C8H8N18O8 (No. 2) was studied in r²SCAN+rVV10, where its VB1–VB2 splitting equals 0.29 eV.
CsKMo3O10 (No. 2) was studied in DFT-r2SCAN, where its VB1–VB2 splitting equals 0.00 eV.
Within r²SCAN+rVV10, InAtBr (Cm) is found to have a VB1–VB2 splitting of 0.32 eV.
Bi4GeSe7 (No. 164) was studied in r²SCAN+rVV10, where its VB1–VB2 splitting equals 0.09 eV.
K8Sb2Te (No. 71) was studied in r²SCAN+rVV10, where its VB1–VB2 splitting equals 0.01 eV.
CeYAsO2 (No. 107) was studied in DFT-r2SCAN, where its VB1–VB2 splitting equals 0.00 eV.
K3Na2TiF9 (No. 164) was studied in DFT-r2SCAN, where its VB1–VB2 splitting equals 0.00 eV.
Within r²SCAN+rVV10, C16H10Br2O3 (P-1) is found to have a VB1–VB2 splitting of 0.24 eV.
Within r²SCAN+rVV10, Ba6SbP3 (P21/m) is found to have a VB1–VB2 splitting of 0.11 eV.
Within r²SCAN+rVV10, CsAgB2Cl8 (No. 147) is found to have a VB1–VB2 splitting of 0.01 eV.
La2SnO2Se3 (Pnma) was studied in DFT-r2SCAN, where its VB1–VB2 splitting equals 0.00 eV.
Within r²SCAN+rVV10, K2TbScTe4 (P2/m) is found to have a VB1–VB2 splitting of 0.00 eV.
Within DFT-r2SCAN, Be2V2O7 (No. 15) is found to have a VB1–VB2 splitting of 0.00 eV.
Within r²SCAN+rVV10, Ru(NH3)2(NO)Cl3 (No. 14) is found to have a VB1–VB2 splitting of 0.00 eV.
Within r²SCAN+rVV10, Rb4I3Cl (Cmmm) is found to have a VB1–VB2 splitting of 0.03 eV.
Within r²SCAN+rVV10, GeSi2Se6 (No. 15) is found to have a VB1–VB2 splitting of 0.21 eV.
C15H14O4S (No. 2) was studied in r²SCAN+rVV10, where its VB1–VB2 splitting equals 0.64 eV.
Within DFT-r2SCAN, KZnSeF (P63mc) is found to have a VB1–VB2 splitting of 0.00 eV.
Mg3SnTe4 (No. 13) was studied in r²SCAN+rVV10, where its VB1–VB2 splitting equals 0.22 eV.
TiSn2O6 (No. 136) was studied in DFT-r2SCAN, where its VB1–VB2 splitting equals 0.33 eV.
AgCu3O2 (No. 166) was studied in DFT-r2SCAN, where its VB1–VB2 splitting equals 0.00 eV.
β-bismuth tetratitanate was studied in DFT-r2SCAN, where its VB1–VB2 splitting equals 0.13 eV.
Rb3In(IO3)6 (P-1) was studied in DFT-r2SCAN, where its VB1–VB2 splitting equals 0.03 eV.
CsBr4 (No. 14) was studied in r²SCAN+rVV10, where its VB1–VB2 splitting equals 0.00 eV.
K5AgO2Se (No. 123) was studied in r²SCAN+rVV10, where its VB1–VB2 splitting equals 0.00 eV.
Within DFT-r2SCAN, IrSbP (No. 14) is found to have a VB1–VB2 splitting of 0.00 eV.
K3ErSb2O6 (No. 164) was studied in DFT-r2SCAN, where its VB1–VB2 splitting equals 0.57 eV.
Within r²SCAN+rVV10, BF3 (P21/c) is found to have a VB1–VB2 splitting of 0.00 eV.
Rb2Hg3Sn2S8 (No. 14) was studied in r²SCAN+rVV10, where its VB1–VB2 splitting equals 0.00 eV.
Within DFT-r2SCAN, NaAc(CO3)2 (No. 26) is found to have a VB1–VB2 splitting of 0.00 eV.
CsRbCaBr4 (I4mm) was studied in r²SCAN+rVV10, where its VB1–VB2 splitting equals 0.00 eV.
Within DFT-r2SCAN, ScAlCO (No. 186) is found to have a VB1–VB2 splitting of 0.00 eV.